[HSE06 ΔSCF on r²SCAN+rVV10 geometries] fluorinated monoclinic HfO2(-111), with 18.3 F per nm², Al atom (in CH3Al; bonded to C, and to 3 F of the surface) of reacted AlMe3 (split into CH3Al (on F) and C2H6 (with no bond to the surface)), coverage 0.76 per nm² (remark: its lab check passed, but had no case like this; the surface is metastable, as it has a lower form; its calibration, in a metal, may not carry over; other products may be lower): core-level Al 2p3/2 binding energy (from the vacuum level of the adsorbate-free surface, calibrated to one measured line) = 82.57 eV
[PW6B95-D3(BJ)//ωB97X-D3(BJ)] gas-phase reaction HF + Si(OCH3)(OSiH3)3 → Si(OH)(OSiH3)3 + CH3F, second reactant: a molecular model of a methoxy group; surface modeled: silica (remark: not checked against measurements): activation enthalpy at 298 K (from separated reactants, singlet path) = 251.2 kJ/mol
[DFT-HSE06] interstitial H in a Pt(111)/m-HfO2(010)/Pt(111) stack, in the electrode, 3.8 Å from interface 1, 9.4×10¹³ cm⁻² (remark: one site in one model; only metastable here; run without spin; only its sign was checked against measurements): shift of the electron barrier (positive if the effective work function rises) = 0.02 eV
[rev-vdW-DF2] cyclo[CH(O)CHCHCHCH]* on Mo(321): net Bader charge on the adsorbate = -1.58 e, work function change on adsorption (one adsorbate per 1.11 nm²) = -0.40 eV, highest harmonic wavenumber of the adsorbate = 3049 cm-1
[scalar-relativistic LDA] an isolated pair of neutral Si and K atoms, lowest electronic state found, relative to the separate atoms (remark: not checked against measurements): interaction energy (0.15 Å apart) = 9523.8 eV, interaction energy (0.2 Å apart) = 5472.6 eV, interaction energy (0.25 Å apart) = 3442.8 eV, interaction energy (0.3 Å apart) = 2345.1 eV, interaction energy (0.35 Å apart) = 1695.8 eV, interaction energy (0.4 Å apart) = 1212.2 eV
[RPBE//rev-vdW-DF2] loss of one Cl atom from adsorbed BHCl to the W(110) surface, leaving BH* and Cl*: activation barrier from the adsorbed reactant = 0.57 eV
[r²SCAN-D4//ωB97X-D3(BJ)] intermediate of the gas-phase reaction Hf(N(CH3)2)3Cp + HOSiH2OSiH2OH → Hf(OSiH2OSiH2OH)(N(CH3)2)3 + CpH, singlet, whose only reacting bonds are the old H-O and the new Hf-O and the new H-C, off the path; path: proton relay through the neighboring OH; second reactant: a molecular model of a pair of neighbouring silanols; surface modeled: silica (remark: not checked against measurements): enthalpy at 298 K relative to the separated reactants = -78.2 kJ/mol
[r²SCAN with HSE06 band edges] CaF2 [Fm-3m], substitutional Sb on the Ca site, under the most favourable growth conditions for the dopant, Δμ_Sb = 0 eV and Δμ_Ca = -6.09 eV relative to the elemental phases (remark: an unsure finite-size correction; not checked against measurements): formation energy with Fermi level at valence band top (charge -3) = 24.58 eV
[B3LYP-D4/C-PCM] transition state in the aqueous oxidation of the Ge-Si bond of GeH2(SiH3)-SiH3 (a cluster model of SiGe) by H2O2 with HF, 3 further explicit waters, etchant at 1 mol/L, its parts already together, one-step oxidation; at this point: Ge-O forms, Si-O forms, Ge-Si breaks, O-O breaks and 4 H transfers: Ge-Si distance (bond to the leaving group) = 2.483 Å, magnitude of the imaginary frequency = 394 cm-1, Ge-O distance (forming bond) = 2.676 Å, angle between the forming bond and the bond to the leaving group = 43 degrees
[r²SCAN+rVV10] bare Si(001) slab with the (2×1) reconstruction, band of the As-H stretch of AsH2 bonded to Si (the higher in wavenumber of 2 such; one mode per cell) at the reacting site after the step AsH3(g) → AsH2* + H* (at the two atoms of one dimer (bare Si and bare Ge)), lateral cell size 2.4 nm² (remark: the product may have lower forms): harmonic wavenumber = 2148 cm-1, anharmonic wavenumber (Morse estimate) = 2068 cm-1, harmonic wavenumber with D in place of H = 1529 cm-1
[RPBE + transition-state theory with r²SCAN vibrations] Al3Nb [I4/mmm], stoichiometric compound, Al3Ti-type (D0_22) structure (remark: the same calculation in r2SCAN missed its lab check on diffusion in compounds; leaves out a mechanism that could be faster; a lower path may exist): Arrhenius activation energy at 300 °C of the net-transport (not tracer) diffusivity of whole formula units (in the basal plane) = 4.34 eV, log10 of the net-transport (not tracer) diffusivity of whole formula units in cm²/s at 100 °C (in the basal plane) = -58.3, log10 of the net-transport (not tracer) diffusivity of whole formula units in cm²/s at 300 °C (in the basal plane) = -37.8, log10 of the net-transport (not tracer) diffusivity of whole formula units in cm²/s at 400 °C (in the basal plane) = -32.1
[ωB97M-V/SMD//B3LYP-D4 with 12 explicit outer waters] aqueous [In(SO4)(OH)(H2O)4], octahedral, singlet, ligand bound by 1 sulfuryl O; ligand, in any protonation state: sulfate: total intrinsic atomic orbital charge on the outer waters = 0.21 e
[r²SCAN+SOC] NbNiAs [Pnma], r2SCAN structure, axes b < a < c: ballistic conductance per area (across the (111) plane) = 0.149 ×10¹⁵ S/m²
[DFT-r2SCAN] amorphous In2O3, O atom (bonded to 3 In at 2.03 to 2.11 Å), defect-free, quenched sample 4 (remark: such values missed their lab check; a learned potential made the glass): quadrupole coupling C_Q of ¹⁷O = 2.95 MHz, field-gradient asymmetry η = 0.78
[transition-state theory on rev-vdW-DF2//r²SCAN+rVV10] bare copper(111), trichloro(cyclopentadienyl)hafnium adsorbed on a full inhibitor layer of butanethiol (bound by BuSH → C4H9S* + ½ H2; 6.1 per nm²), less one molecule per cell,, lateral cell area 1.48 nm², under 10 Pa of gas (remark: not checked against measurements; with estimated vibrations): log10 of the equilibrium fractional coverage by the intact molecule, ignoring reactions (250 °C) = -9.9
[r²SCAN-D4//ωB97X-D3(BJ)] gas-phase ion-pair formation e⁻ + SiH2Ph → SiHPh⁺ + H⁻ + e⁻ (remark: not checked against measurements): thermochemical threshold energy at 0 K = 9.95 eV